DFT results

r2SCAN meta-GGA predicts that orthorhombic Sr₃InAlSi₂ (space group #44) has a formation energy of -0.50 eV per atom. SevenNet-l3i5 (machine-learned potential) predicts that rhombohedral CaMg₃O₈ (space group #148) has a formation energy of -1.76 eV per atom. MACE-MPA-0 (machine-learned potential) gives Ru2NiGeSi2 (space group P4/mmm) a formation energy of -0.41 eV per atom. HSE06 hybrid DFT gives orthorhombic BaPtGaSnGe (space group #39) a formation energy of -0.73 eV per atom. DFT-LDA gives hexagonal Sc₃IrRh₂Sn₃ (space group #189) (remark: doubtful: it includes the strain energy of another functional's geometry) a formation energy of -0.84 eV per atom. PET-OMAD-S (machine-learned potential) predicts that cubic YScAgZn (space group #216) has a formation energy of -0.33 eV per atom. r2SCAN+rVV10 gives rhombohedral InSnTe (space group #166) (remark: doubtful: it includes the strain energy of another functional's geometry) a formation energy of -0.27 eV per atom. GGA-PBEsol predicts that orthorhombic Nb₂CN (space group #44) (remark: doubtful: it relaxed to a cell whose proportions differ from the given one's by over 8%) has a formation energy of -0.83 eV per atom. r2SCAN meta-GGA predicts that orthorhombic HfTa₅Mn₆ (space group #65) (remark: doubtful: it includes the strain energy of another functional's geometry) has a formation energy of -0.11 eV per atom. MACE-MPA-0 (machine-learned potential) gives Ag2In (space group Pnma) a formation energy of -0.04 eV per atom. HSE06 hybrid DFT gives hexagonal Ag₅Se (space group #189) (remark: doubtful: it includes the strain energy of another functional's geometry) a formation energy of 0.02 eV per atom. HSE06 hybrid DFT predicts that trigonal Ge₅Si (space group #157) has a formation energy of 0.02 eV per atom. revTPSS gives tetragonal W₅MoNi₂ (space group #115) (remark: doubtful: it includes the strain energy of another functional's geometry) a formation energy of 0.14 eV per atom. DFT-LDA predicts that monoclinic RuPtO₄ (space group #14) (remark: doubtful: it includes the strain energy of another functional's geometry) has a formation energy of -1.18 eV per atom. DFT-LDA gives cubic SrPb₃O₄ (space group #221) (remark: doubtful: it includes the strain energy of another functional's geometry) a formation energy of -1.64 eV per atom. GGA-PBEsol gives orthorhombic Mn₂MoWPt₂Ni₂ (space group #69) (remark: doubtful) a formation energy of -0.15 eV per atom. SevenNet-0 (machine-learned potential) predicts that PtTa2Te5Se (space group Cm) (remark: doubtful: it includes the strain energy of another functional's geometry) has a formation energy of -0.44 eV per atom. MS-B86bl gives orthorhombic Nb₃Ru (space group #63) (remark: doubtful: it includes the strain energy of another functional's geometry) a formation energy of -0.23 eV per atom. DFT-LDA gives tetragonal HfTe (space group #129) a formation energy of -0.75 eV per atom. HSE06 hybrid DFT predicts that tetragonal K₂TlPO₄ (space group #121) has a formation energy of -2.00 eV per atom. GGA-PBEsol predicts that rhombohedral Ga₂Al₃As₂Sb₃ (space group #160) has a formation energy of -0.18 eV per atom. GGA-PBEsol predicts that MnFe2Ni3 (space group P4/mmm) has a formation energy of -0.02 eV per atom. HSE06 hybrid DFT gives Ba3La4O9 (space group R3) a formation energy of -3.19 eV per atom. HSE06 hybrid DFT predicts that orthorhombic Ta₃W₂Mo (space group #65) (remark: doubtful: it includes the strain energy of another functional's geometry) has a formation energy of -0.13 eV per atom.